{"formula": "SiF on Mo(110)", "xc": "rev-vdW-DF2", "shortest bond from adsorbate Si to surface Mo [Å]": 2.45, "F-Si bond length within the adsorbate [Å]": 1.61}
{"formula": "SiBrCl₂ surface species on a Mo₃Si(110) slab with silicon termination", "xc": "rev-vdW-DF2", "shortest bond from adsorbate Si to surface Mo [Å]": 2.49, "shortest bond from adsorbate Br to surface Mo [Å]": 2.76, "Cl-Si bond length within the adsorbate [Å]": 2.10, "Si-Br bond length within the adsorbate [Å]": 2.46}